[DFT (PBEsol)] NaHS (sodium hydrogen sulfide) (I4/m): calculated electronic band gap = 2.80 eV
[DFT (PBEsol)] theta-aluminum oxide, biaxially strained by +2% in the (001) plane, cell otherwise fixed: calculated electronic band gap = 4.21 eV [observed: unstrained Al2O3 (θ, C2/m): band gap = 7.4 eV]
[HSE06 hybrid DFT] CuHg2InS4 (Cm): calculated electronic band gap = 0.74 eV
[mBEEF] Ag8Al (I4/mmm), (110) plane strained biaxially by +3%: calculated electronic band gap = 0.00 eV
[HSE06 hybrid DFT] Ba3HfZrTiO9 (P3m1): calculated electronic band gap = 4.17 eV
[GW (G0W0@r2SCAN)] ordered Cs0.75Rb0.25Sr0.5Ca0.5As (Fmm2): calculated electronic band gap = 2.11 eV
[DFT-LDA] ordered ZnSe0.125Te0.875 (P3m1), (10-10) plane strained biaxially by -2%: calculated electronic band gap = 0.72 eV
[HISS] Cu2SiS3 (Cmc21): calculated electronic band gap = 2.77 eV [observed: Cu2SiS3 (phase not stated): band gap = 2.56 eV]